Simulation summary

ordered Mg0.25Zn0.25Cd0.5O (Cmc2_1, No. 36) ((010) biaxial strain, ε = -3.6%) was studied in PBEsol+D3(BJ), where its theoretical energy band gap equals 0.55 eV.
Ga2LuAlO6 (R3) (+1% uniaxial strain along [0001]) was studied in r2SCAN, where its theoretical energy band gap equals 3.94 eV.
Within PBEsol, GaAl2Bi3 (Imm2, No. 44) is found to have a theoretical energy band gap of 0.00 eV.
ordered In0.25Ga0.5Al0.25As (Cm, No. 8) (uniaxially strained by +1.5% along [001]) was studied in GW (G0W0 from PBE), where its theoretical energy band gap equals 1.35 eV.
Within PBE+U, BaCaSn2O6 (P4/mmm) is found to have a theoretical energy band gap of 0.57 eV.
Within PBE+D3(BJ), W2MoS4Se2 (P3m1, No. 156) (ε = +2% along [0001], all other strain components zero) is found to have a theoretical energy band gap of 0.82 eV.
ordered Ta0.5Nb0.5C (R-3m, No. 166) ((0001) biaxial strain, ε = +1.2%) was studied in PBE, where its theoretical energy band gap equals 0.00 eV.
Mg3ZnCd2S3Se3 (Cm) (+3% uniaxial strain along [010], other dimensions held) was studied in HSE06@PBE, where its theoretical energy band gap equals 2.47 eV.
Fe3CoNi2 (C2/m, No. 12) ((001) biaxial strain, ε = +1%) was studied in PBE, where its theoretical energy band gap equals 0.00 eV.
Within PBE0@PBE, Al3AsSb2 (P3m1, No. 156) ((10-10) biaxial strain, ε = -2%) is found to have a theoretical energy band gap of 1.64 eV.
Within PBEsol, TiNbGe2 (Cmmm, No. 65) ((001) biaxial strain, ε = -0.5%) is found to have a theoretical energy band gap of 0.00 eV.
Within PBEsol, ordered Ge0.5Si0.5O2 (Cmmm, No. 65) ((001) biaxial strain, ε = -1%) is found to have a theoretical energy band gap of 3.18 eV.